Relaxed structures from a DFT study of N on O's site near the interface of amorphous Al2O3 on amorphous InGa3Zn2O8

They can include metastable forms and reference structures, such as a clean host or a free molecule. Learned potentials proposed many of the starting structures, and made any amorphous part.

A periodic cell (Al52Ga30In10NO157Zn20, charge +3), relaxed in HSE06:
270
Lattice="11 0 0 0 11 0 0 0 25.3497" pbc="T T T"
Ga 8.51 4.006 0.037
Ga 5.38 5.103 0.236
O 0.385 9.994 0.19
In 2.545 3.893 0.35
O 7.931 9.128 0.394
Zn 3.695 0.792 0.79
Ga 9.678 9.173 0.823
O 6.285 6.672 0.938
O 9.109 5.494 0.99
Zn 8.069 1.114 1.149
O 5.905 3.337 1.136
O 3.75 5.497 1.06
Ga 3.251 7.258 1.062
In 0.065 6.262 1.175
O 1.53 7.858 1.266
O 9.107 2.841 1.382
Zn 0.122 2.985 1.546
O 0.425 1.08 1.641
O 3.033 2.415 1.738
Zn 1.458 9.977 1.816
O 3.269 10.383 2.04
O 9.128 10.66 2.049
O 9.985 7.926 2.26
O 6.624 0.847 2.414
O 0.771 4.624 2.354
O 4.295 7.822 2.497
Zn 8.531 6.557 2.578
Ga 6.018 2.579 2.793
Ga 5.888 6.93 2.767
Ga 10.376 0.53 3.112
Zn 9.108 3.625 3.126
O 7.325 7.975 3.203
In 7.343 10.025 3.183
Ga 4.023 9.452 3.362
Ga 2.924 2.274 3.542
O 0.492 10.035 3.587
O 6.061 5.467 3.83
Ga 10.776 8.29 3.864
O 7.394 2.99 4.01
O 9.104 5.324 3.983
O 10.019 2.039 4.073
O 4.698 2.644 4.076
Ga 1.204 5.007 4.119
O 0.948 6.916 4.064
O 5.534 9.879 4.289
O 3.15 0.705 4.601
O 1.718 3.161 4.559
O 8.559 10.899 4.764
O 3.199 8.886 4.976
Zn 1.869 10.34 4.997
Ga 7.923 1.605 5.138
O 2.889 5.447 5.108
In 7.623 4.809 5.324
Zn 4.772 5.592 5.257
Ga 4.659 1.393 5.5
Zn 2.289 7.265 5.494
O 9.948 8.3 5.484
Zn 10.61 2.926 5.731
O 0.277 4.804 5.811
Ga 5.127 8.995 5.903
O 6.358 1.077 6.115
O 5.342 7.224 6.128
Zn 10.332 6.465 6.164
O 8.67 2.808 6.369
In 8.862 9.742 6.478
O 0.783 10.58 6.549
In 2.212 4.058 6.603
O 5.948 4.423 6.624
O 3.617 2.309 6.841
O 8.557 6.008 6.908
O 6.909 9.201 6.886
O 1.133 7.378 7.115
O 4.52 10.329 7.1
Zn 1.916 0.957 7.26
O 0.794 2.555 7.362
Zn 6.868 7.073 7.361
Ga 0.634 9.073 7.595
Ga 6.319 10.761 7.785
N 6.086 5.052 7.889
O 2.989 5.314 8.042
O 8.323 0.239 8.062
In 7.823 2.398 8.25
O 9.897 9.104 8.298
Ga 4.271 1.95 8.528
O 5.994 1.444 8.74
O 7.04 4.35 8.656
Zn 2.378 7.075 8.713
Zn 8.789 5.276 8.761
O 4.117 7.992 8.838
Ga 3.721 9.782 8.799
O 3.054 0.622 8.887
O 1.809 9.342 8.944
Ga 4.505 4.965 8.966
Ga 0.084 2.681 9.074
O 9.404 3.362 9.311
O 7.527 7.465 9.274
O 10.923 0.889 9.646
O 5.646 10.038 9.584
O 4.08 3.285 9.735
Ga 9.221 8.03 9.679
Ga 9.31 10.972 9.698
O 1.244 3.88 9.87
O 9.928 6.362 9.969
Zn 1.604 10.968 10.148
In 5.708 7.956 10.161
O 4.839 5.949 10.467
O 8.087 1.136 10.551
Zn 6.209 0.576 10.653
O 1.944 6.803 10.783
Ga 2.627 3.184 10.885
O 9.488 9.466 10.891
In 0.295 5.348 11.136
O 2.929 9.788 11.171
O 2.145 1.52 11.436
In 9.033 2.562 11.706
Ga 3.511 6.098 11.679
Ga 2.089 8.39 11.929
O 5.137 1.104 12.143
O 10.786 3.518 12.072
O 6.172 7.556 12.109
O 3.057 4.399 12.204
O 8.094 4.46 12.182
Zn 7.658 6.272 12.162
Zn 3.512 0.156 12.421
O 10.153 0.953 12.792
Ga 0.925 1.328 12.846
Ga 9.786 9.151 12.767
O 3.389 7.443 12.937
O 0.523 8.321 12.933
O 8.515 7.846 13.074
O 0.462 5.623 13.214
Ga 6.117 1.767 13.513
O 1.879 10.867 13.498
O 7.963 2.058 13.639
Ga 6.778 8.481 13.589
O 5.951 3.605 13.706
Al 0.096 4.001 13.844
Zn 4.104 4.037 13.761
Al 7.782 3.994 13.878
O 6.609 10.254 13.865
O 1.29 2.669 13.98
Al 0.641 7.015 14.209
O 9.693 10.008 14.394
Ga 9.39 0.911 14.607
O 9.478 3.931 14.596
O 7.477 5.592 14.73
Al 3.715 7.446 14.787
O 4.216 5.674 14.945
O 5.805 7.625 15.016
O 3.365 9.235 15.064
O 5.517 1.379 15.249
O 2.059 6.732 15.165
Al 1.998 10.396 15.176
O 10.327 7.242 15.31
O 3.276 3.396 15.509
Al 6.49 10.903 15.475
Al 5.874 5.787 15.604
Al 8.759 6.469 15.716
Al 1.471 2.449 15.781
O 0.801 4.245 15.75
Al 2.492 5.083 15.808
Al 9.962 8.957 15.83
O 10.55 1.856 15.872
O 8.121 0.337 15.998
O 2.311 0.897 16.023
O 8.302 8.22 16.062
O 0.653 9.605 16.07
Al 4.782 2.724 16.23
Al 9.867 3.529 16.378
O 5.848 4.139 16.5
O 5.745 9.756 16.548
Al 6.647 8.201 16.723
Al 4.082 9.281 16.695
O 9.066 5.154 16.891
O 4.093 7.559 16.927
O 8.17 2.837 16.962
O 6.793 6.371 17.127
Al 7.411 4.392 17.335
Al 8.108 1.198 17.547
O 2.612 5.261 17.546
O 2.942 10.117 17.62
O 4.355 1.918 17.699
O 1.623 2.534 17.738
Al 1.164 9.553 17.811
Al 2.747 0.953 17.905
Al 2.961 6.911 18.119
O 10.422 3.443 18.211
O 1.498 7.873 18.227
O 6.647 0.585 18.345
O 10.346 9.083 18.291
Al 1.372 4.264 18.423
O 7.001 8.517 18.441
O 1.042 0.185 18.594
O 9.485 0.801 18.576
Al 0.054 1.778 18.583
O 0.308 5.63 18.851
Al 7.407 6.817 18.89
Al 9.6 4.983 19.021
Al 10.884 7.396 19.035
O 7.644 4.705 19.055
O 9.143 6.78 19.07
Al 5.205 1.499 19.213
Al 6.536 10.03 19.367
Al 9.6 10.229 19.451
O 3.493 0.842 19.698
O 3.66 6.742 19.706
O 4.934 9.28 19.739
O 2.245 4.109 20.03
O 6.131 6.389 20.036
O 6.028 2.86 20.127
O 0.693 1.885 20.265
O 8.075 9.982 20.295
Al 6.302 4.649 20.436
Al 1.227 0.123 20.49
O 5.805 0.405 20.627
O 2.31 9.659 20.64
Al 5.086 7.744 20.656
Al 3.985 10.415 20.738
O 9.856 4.641 20.778
Al 3.159 5.457 20.774
O 0.28 7.493 20.754
O 10.63 10.383 20.827
Al 1.62 2.954 21.252
Al 6.618 1.748 21.461
O 4.601 4.672 21.474
Al 0.254 5.748 21.492
Al 1.894 8.085 21.552
O 2.001 6.223 21.813
O 6.43 8.321 21.771
O 8.326 2.128 21.919
O 7.354 4.783 21.906
Al 8.902 3.868 22.037
O 3.81 8.004 21.952
Al 7.753 9.398 21.952
O 1.281 0.386 22.297
O 2.981 2.391 22.297
O 0.77 4.009 22.303
Al 10.845 10.172 22.596
O 4.148 10.771 22.591
Al 4.358 3.407 22.683
O 9.318 9.007 22.717
O 5.771 2.389 22.862
O 7.227 10.894 22.933
O 10.38 6.008 23.008
O 1.033 8.83 23.041
Al 2.756 0.769 23.088
Al 6.839 5.732 23.288
Al 8.528 1.131 23.427
Al 9.57 7.436 23.528
Al 4.404 7.838 23.57
Al 5.572 10.645 23.724
O 10.13 0.476 23.819
O 9.435 3.766 23.762
Al 0.149 4.325 23.886
O 5.278 6.318 23.856
O 7.878 7.002 23.917
O 5.576 8.966 24.358
O 4.299 3.659 24.455
O 6.876 4.419 24.541
Al 5.949 2.516 24.75
O 3.034 7.987 24.691
O 2.286 0.672 24.75
O 7.686 1.875 24.775
Al 1.22 8.46 24.778
O 5.214 0.861 24.954
O 0.663 2.786 24.96
O 1.145 5.291 24.998
O 10.485 7.776 24.999
Al 0.536 0.893 25.111
Al 6.878 7.935 25.108

A periodic cell (Al52Ga30In10NO157Zn20, charge +3), relaxed in HSE06:
270
Lattice="11 0 0 0 11 0 0 0 25.3497" pbc="T T T"
Ga 8.556 3.973 0.028
O 0.407 9.982 0.198
Ga 5.404 5.06 0.272
In 2.565 3.869 0.384
O 7.945 9.061 0.418
Zn 3.702 0.813 0.82
Ga 9.702 9.152 0.794
O 9.136 5.443 1.032
O 6.343 6.612 0.979
Ga 3.258 7.235 1.043
Zn 8.142 1.091 1.137
O 5.888 3.277 1.15
O 3.776 5.483 1.095
In 0.089 6.252 1.161
O 1.555 7.87 1.269
O 9.171 2.811 1.357
Zn 0.185 2.961 1.571
O 0.452 1.049 1.653
O 3.024 2.405 1.819
Zn 1.468 10.012 1.837
O 9.167 10.62 2.031
O 10.002 7.899 2.227
O 3.235 10.524 2.202
O 6.681 0.763 2.35
O 0.774 4.635 2.376
O 4.331 7.875 2.426
Zn 8.51 6.594 2.522
Ga 5.998 2.438 2.773
Ga 5.864 6.908 2.782
Zn 9.139 3.707 3.048
Ga 10.38 0.501 3.121
O 7.3 7.952 3.243
In 7.377 9.989 3.18
Ga 4.033 9.438 3.368
Ga 2.919 2.129 3.636
O 0.495 10.02 3.636
Ga 10.785 8.275 3.829
O 7.419 2.984 3.866
O 5.951 5.505 3.918
O 10.032 2.058 4.015
O 9.085 5.383 3.998
O 4.729 2.251 4.083
Ga 1.296 5.051 4.115
O 1.013 6.963 4.058
O 5.533 9.95 4.289
O 1.779 3.203 4.567
O 8.665 10.893 4.722
O 2.893 0.715 4.935
Ga 8.05 1.639 5.017
O 3.258 8.846 4.986
Zn 1.795 10.137 5.133
In 7.534 4.734 5.228
O 2.89 5.503 5.157
Zn 4.743 5.707 5.435
O 9.862 8.211 5.385
Ga 4.731 1.137 5.641
Zn 10.685 2.996 5.63
Zn 2.22 7.294 5.606
O 0.315 4.871 5.78
Zn 10.031 6.306 5.811
Ga 5.117 9.059 5.917
O 6.568 1.238 6.164
O 8.744 2.916 6.21
O 5.303 7.31 6.312
O 5.886 4.328 6.459
In 8.979 9.747 6.466
In 2.301 4.025 6.594
O 8.407 5.954 6.84
O 6.983 9.25 6.82
O 0.884 10.414 6.827
O 3.669 2.281 6.895
O 4.683 10.586 6.916
Zn 2.025 0.986 6.977
O 0.81 2.556 7.276
Zn 6.968 7.235 7.278
O 1.398 7.504 7.34
N 6.086 3.952 7.768
Ga 6.388 10.733 7.834
In 7.655 2.406 7.946
O 3.314 5.184 7.975
Ga 0.697 9.02 8.024
O 8.328 0.253 8.087
O 9.854 8.946 8.226
Ga 4.247 1.879 8.578
O 6.507 5.12 8.58
Zn 8.553 5.343 8.745
Zn 2.615 6.837 8.677
O 5.965 1.366 8.824
O 3.015 0.483 8.881
Ga 10.903 2.818 8.881
O 3.992 8.18 8.89
O 9.182 3.471 9.055
Ga 4.688 4.73 9.09
O 7.44 7.544 9.214
Ga 3.821 9.894 9.404
O 10.717 1.11 9.61
O 5.74 10.002 9.633
Ga 9.121 8.084 9.682
Ga 9.182 0.101 9.765
O 1.137 3.912 9.759
O 1.212 9.352 9.792
O 4.003 3.148 9.858
Zn 1.387 0.257 10.034
O 9.687 6.374 10.064
In 5.644 7.852 10.174
O 4.68 5.949 10.471
O 1.874 6.722 10.624
Zn 6.183 0.608 10.72
O 8.013 1.187 10.683
Ga 2.454 3.188 10.876
O 9.325 9.549 10.853
In 0.184 5.378 11.048
O 3.341 9.664 11.216
O 2.056 1.482 11.41
Ga 1.9 8.488 11.442
Ga 3.343 6.091 11.69
In 9.015 2.578 11.762
O 10.774 3.543 12.011
O 6.13 7.514 12.127
O 5.089 1.112 12.192
O 2.961 4.367 12.197
O 8.049 4.459 12.171
Zn 7.686 6.291 12.173
Zn 3.527 0.081 12.505
O 0.48 8.372 12.701
Ga 9.751 9.19 12.688
O 10.14 0.986 12.806
Ga 0.918 1.287 12.883
O 3.144 7.453 12.868
O 8.479 7.894 13.037
O 0.495 5.638 13.11
Ga 6.096 1.774 13.539
O 1.879 10.834 13.504
Ga 6.744 8.506 13.564
O 7.943 2.081 13.684
O 5.92 3.612 13.704
Zn 4.077 4.06 13.728
Al 0.109 4.034 13.786
O 1.286 2.677 13.95
Al 7.748 4.011 13.876
O 6.584 10.277 13.881
Al 0.718 7.086 14.003
O 9.687 10.037 14.329
O 9.483 3.976 14.538
Ga 9.372 0.938 14.616
O 7.463 5.614 14.707
Al 3.623 7.455 14.651
O 4.203 5.724 14.881
O 5.845 7.66 15.026
O 3.383 9.225 15.042
O 2.01 6.756 15.137
O 10.354 7.272 15.087
Al 2.015 10.385 15.203
O 5.508 1.398 15.278
O 3.259 3.442 15.509
Al 6.479 10.92 15.499
Al 5.851 5.848 15.597
Al 8.829 6.468 15.591
O 0.775 4.263 15.695
Al 9.988 8.941 15.687
Al 1.475 2.476 15.761
Al 2.439 5.122 15.797
O 10.549 1.889 15.864
O 8.12 0.355 16.003
O 2.309 0.918 16
O 8.378 8.195 16.056
O 0.634 9.599 16.069
Al 4.776 2.769 16.229
Al 9.899 3.589 16.334
O 5.849 4.181 16.482
O 5.761 9.752 16.571
Al 6.715 8.213 16.712
Al 4.101 9.229 16.679
O 9.102 5.207 16.82
O 8.202 2.887 16.946
O 4.093 7.526 16.95
O 6.795 6.387 17.136
Al 7.437 4.458 17.292
Al 8.124 1.245 17.539
O 2.523 5.284 17.543
O 2.928 10.1 17.554
O 4.356 1.944 17.695
O 1.632 2.547 17.724
Al 1.143 9.542 17.823
Al 2.754 0.95 17.882
Al 2.962 6.908 18.133
O 10.477 3.522 18.2
O 1.48 7.847 18.239
O 6.668 0.614 18.345
O 7.069 8.535 18.435
O 10.387 9.108 18.404
Al 1.4 4.25 18.506
O 1.063 0.197 18.583
O 9.5 0.849 18.58
Al 0.078 1.803 18.563
Al 7.448 6.823 18.873
O 7.676 4.713 19.031
Al 9.617 4.959 19.098
O 9.196 6.75 19.063
Al 10.896 7.437 19.118
Al 5.212 1.514 19.203
O 0.393 5.603 19.209
Al 6.562 10.042 19.354
Al 9.611 10.28 19.483
O 3.509 0.826 19.675
O 3.715 6.718 19.692
O 4.97 9.275 19.74
O 2.382 4.045 20.032
O 6.189 6.4 20.043
O 6.038 2.872 20.132
O 0.732 1.911 20.242
O 8.082 10.006 20.315
Al 6.335 4.657 20.434
Al 1.251 0.142 20.485
O 5.808 0.415 20.625
O 2.329 9.666 20.64
Al 5.116 7.737 20.656
Al 4.012 10.413 20.734
O 9.807 4.577 20.823
Al 3.204 5.45 20.775
O 0.255 7.585 20.827
O 10.635 10.46 20.856
Al 1.69 2.93 21.257
Al 0.278 5.735 21.383
Al 6.614 1.754 21.463
O 4.645 4.697 21.514
Al 1.902 8.097 21.567
O 2.011 6.237 21.749
O 6.444 8.31 21.797
O 8.325 2.091 21.938
O 7.353 4.75 21.929
O 3.833 7.989 21.951
Al 7.769 9.387 21.963
Al 8.885 3.818 22.072
O 1.318 0.416 22.296
O 3.036 2.376 22.316
O 0.832 4.011 22.268
Al 10.874 10.187 22.602
O 4.175 10.748 22.598
Al 4.389 3.417 22.704
O 9.342 9.004 22.72
O 5.791 2.381 22.881
O 10.453 6 22.967
O 7.238 10.858 22.964
Al 2.794 0.757 23.104
O 1.074 8.867 23.058
Al 6.863 5.704 23.31
Al 8.534 1.087 23.434
Al 9.617 7.415 23.491
Al 4.433 7.828 23.567
Al 5.586 10.618 23.744
O 10.152 0.469 23.833
O 9.482 3.772 23.765
Al 0.196 4.373 23.836
O 5.327 6.327 23.906
O 7.926 6.963 23.918
O 5.593 8.944 24.385
O 4.317 3.662 24.477
O 6.902 4.391 24.569
O 3.052 7.965 24.679
O 2.315 0.644 24.767
O 7.709 1.856 24.776
Al 5.968 2.486 24.763
Al 1.247 8.464 24.783
O 5.214 0.842 24.965
O 0.713 2.781 24.97
O 1.188 5.288 25
O 10.518 7.753 24.977
Al 0.563 0.892 25.115
Al 6.893 7.881 25.106

A periodic cell (Al52Ga30In10NO157Zn20, charge +2, net moment 1 μB), relaxed in HSE06:
270
Lattice="11 0 0 0 11 0 0 0 25.3497" pbc="T T T"
Ga 8.42 3.812 0.139
O 7.834 9.34 0.248
O 0.34 9.852 0.275
In 2.575 3.832 0.353
Zn 7.28 0.248 0.565
Zn 3.651 0.638 0.696
O 5.593 7.126 0.662
Ga 5.673 5.216 0.927
Ga 9.599 9.077 0.895
Ga 3.517 7.268 1.023
O 8.968 5.38 1.096
O 5.851 3.179 1.186
In 10.989 6.147 1.202
O 1.572 7.645 1.205
O 3.757 5.321 1.316
O 9.117 2.735 1.48
Zn 0.055 2.849 1.606
O 0.46 0.962 1.686
O 3.045 2.302 1.712
O 3.367 10.081 1.8
Zn 1.523 9.604 1.87
O 9.044 10.449 2.168
O 6.316 0.399 2.253
O 9.896 7.753 2.282
O 0.759 4.476 2.367
Ga 6.099 2.156 2.654
Zn 8.331 6.394 2.655
O 6.029 5.465 2.809
O 4.005 7.716 2.814
Ga 10.388 0.329 3.029
Zn 8.827 3.638 3.075
O 7.274 7.943 3.094
Zn 4.318 4.619 3.25
In 7.335 9.96 3.414
Ga 2.863 2.017 3.497
Ga 5.677 7.209 3.457
Ga 3.931 9.908 3.517
O 0.45 9.794 3.57
O 7.372 2.569 3.926
O 4.678 2.686 3.86
O 0.926 6.745 3.947
Ga 10.672 8.088 3.931
Ga 1.188 4.865 4.11
O 8.985 5.193 4.102
O 2.937 0.376 4.195
O 10.067 1.715 4.207
Zn 2.747 7.196 4.273
O 5.497 9.736 4.429
O 1.761 2.977 4.597
O 3.132 5.253 4.68
O 3.039 8.914 5.047
O 8.502 10.64 5.018
Ga 8.346 1.488 5.111
Zn 1.639 10.312 5.111
O 5.338 7.23 5.306
Ga 5.531 2.701 5.559
O 9.987 8.042 5.605
Zn 10.873 2.762 5.722
O 6.096 4.431 5.712
O 0.513 4.707 5.864
In 8.111 4.746 5.894
Ga 4.693 8.84 6.023
O 6.653 1.33 6.103
Zn 4.711 5.696 6.149
O 8.942 2.769 6.393
In 2.399 3.902 6.563
Zn 10.713 6.386 6.586
In 9 9.51 6.722
O 0.576 10.359 6.663
O 4.089 2.625 6.752
O 4.483 10.491 6.954
Ga 6.241 10.931 7.243
O 9.037 5.792 7.335
O 6.97 9.247 7.313
O 1.315 7.136 7.423
O 0.967 2.521 7.468
O 3.639 5.268 7.707
Ga 0.802 8.825 7.73
Zn 1.464 0.645 7.773
O 4.296 8.104 7.85
O 8.917 0.191 8.121
O 6.71 3.613 8.194
In 8.156 2.106 8.348
Ga 4.476 2.004 8.442
O 10.073 8.767 8.417
O 6.109 1.151 8.688
Ga 3.816 9.94 8.656
Zn 2.752 6.974 8.767
O 3.139 0.823 8.854
N 6.754 4.743 8.891
O 2.012 9.573 8.863
In 6.043 8.094 9.05
Ga 4.866 4.985 9.114
Ga 0.279 2.836 9.205
Zn 8.709 5.284 9.16
O 9.526 3.339 9.429
O 0.21 0.975 9.701
O 4.324 3.327 9.725
O 5.296 9.847 9.809
Ga 9.583 0.015 9.87
O 1.516 4.032 9.866
O 7.7 7.396 9.918
Ga 9.441 7.99 9.936
O 4.599 6.547 10.035
Zn 1.895 0.128 10.356
O 9.912 6.288 10.391
O 8.195 1.117 10.538
Zn 6.247 0.39 10.59
O 1.881 7.024 10.627
Ga 2.914 3.363 10.927
O 9.766 9.527 10.994
In 0.597 5.472 11.226
O 2.878 9.84 11.337
O 2.354 1.746 11.54
In 9.114 2.642 11.724
Zn 7.831 6.343 11.77
Ga 4.378 6.435 11.889
Ga 2.102 8.334 11.929
O 5.262 1.082 12.104
O 10.903 3.617 12.058
O 8.105 4.471 12.132
O 3.532 4.708 12.053
O 6.05 6.981 12.383
Zn 3.672 0.11 12.559
O 10.255 1.063 12.807
Ga 1.039 1.47 12.861
O 8.455 7.901 12.926
Ga 9.825 9.141 12.883
O 3.414 7.532 13.019
O 0.563 8.348 13.03
O 0.635 5.675 13.318
O 1.966 0.027 13.55
Ga 6.159 1.878 13.459
O 8.006 2.118 13.615
Ga 6.716 8.285 13.571
O 5.971 3.689 13.713
Zn 4.1 4.144 13.792
Al 7.796 4.118 13.846
O 6.534 10.077 13.804
Al 0.125 4.083 13.856
O 1.345 2.802 14.019
Al 0.686 7.084 14.315
O 9.699 10.05 14.467
Ga 9.414 0.961 14.598
O 9.503 4.031 14.588
O 7.489 5.642 14.793
Al 3.725 7.533 14.883
O 4.197 5.735 15.01
O 5.771 7.636 15.105
O 3.405 9.331 15.125
O 5.506 1.381 15.156
Al 2.035 10.482 15.197
O 2.079 6.834 15.303
O 10.314 7.302 15.354
Al 6.469 10.864 15.354
O 3.299 3.453 15.516
Al 5.872 5.815 15.637
Al 1.486 2.531 15.812
O 0.826 4.311 15.844
Al 8.754 6.519 15.768
O 8.063 0.401 15.924
O 10.55 1.928 15.856
Al 2.525 5.151 15.859
Al 9.967 9.017 15.974
O 2.318 0.983 16.057
O 8.278 8.253 16.099
O 0.699 9.663 16.056
Al 4.803 2.729 16.194
Al 9.841 3.579 16.379
O 5.84 4.157 16.496
O 5.767 9.814 16.553
Al 6.623 8.234 16.761
Al 4.106 9.373 16.773
O 9.038 5.194 16.935
O 8.148 2.889 16.962
O 4.082 7.651 17.001
O 6.752 6.395 17.177
Al 7.371 4.436 17.367
Al 8.043 1.231 17.493
O 2.64 5.31 17.599
O 2.937 10.219 17.649
O 4.381 1.97 17.684
O 1.617 2.59 17.768
Al 1.192 9.635 17.788
Al 2.757 1.05 17.921
Al 2.927 6.978 18.149
O 10.272 9.134 18.116
O 10.406 3.488 18.191
O 6.622 0.627 18.344
O 1.48 7.972 18.253
Al 1.283 4.347 18.354
O 9.455 0.842 18.487
Al 0.014 1.827 18.549
O 6.932 8.542 18.486
O 0.98 0.231 18.592
O 0.22 5.741 18.608
Al 7.348 6.845 18.943
Al 9.561 5.069 18.951
Al 10.842 7.446 18.972
O 7.599 4.794 19.085
O 9.092 6.872 19.086
Al 5.225 1.558 19.218
Al 9.566 10.276 19.348
Al 6.478 10.072 19.403
O 4.816 9.364 19.639
O 3.488 0.941 19.678
O 3.573 6.8 19.761
O 6.066 2.912 20.129
O 2.017 4.245 20.054
O 6.071 6.449 20.112
O 8.074 10.092 20.225
O 0.583 1.909 20.259
Al 1.092 0.16 20.481
Al 6.254 4.701 20.512
O 5.818 0.464 20.633
Al 5.013 7.843 20.626
O 2.2 9.742 20.595
O 9.894 4.694 20.672
O 0.278 7.498 20.693
Al 3.873 10.469 20.667
Al 3.062 5.499 20.809
O 10.546 10.335 20.781
Al 1.451 3.034 21.227
O 4.481 4.595 21.385
Al 6.685 1.818 21.459
Al 0.16 5.815 21.527
Al 1.835 8.14 21.522
O 6.348 8.62 21.603
O 8.363 2.315 21.947
O 1.917 6.254 21.908
O 3.697 8.193 21.88
Al 7.738 9.561 21.881
O 7.305 4.85 22.015
Al 8.982 4.17 22.112
O 1.122 0.393 22.287
O 2.806 2.434 22.255
O 0.577 4.003 22.367
O 4.03 10.92 22.477
Al 4.254 3.37 22.635
Al 10.749 10.151 22.588
O 9.219 9.032 22.717
O 5.729 2.418 22.837
O 9.914 5.998 22.789
O 7.242 0.068 22.868
Al 2.603 0.806 23.032
O 0.944 8.808 23.046
Al 8.578 1.343 23.442
Al 6.692 5.753 23.408
O 5.122 6.376 23.414
Al 9.364 7.448 23.533
Al 4.306 7.881 23.471
Al 5.501 10.773 23.475
O 10.072 0.45 23.88
O 9.397 3.689 23.883
Al 0.151 3.956 24.027
O 7.688 7.094 24.027
O 5.461 9.126 24.141
O 4.162 3.466 24.408
O 2.241 0.522 24.701
Al 5.816 2.586 24.734
O 3.002 7.933 24.663
O 7.612 1.926 24.827
O 6.745 4.554 24.785
Al 1.173 8.342 24.777
O 5.288 0.803 24.93
O 0.678 2.577 25.018
O 1.03 5.121 25.013
O 10.37 7.68 24.987
Al 6.653 8.157 25.025
Al 0.511 0.711 25.184
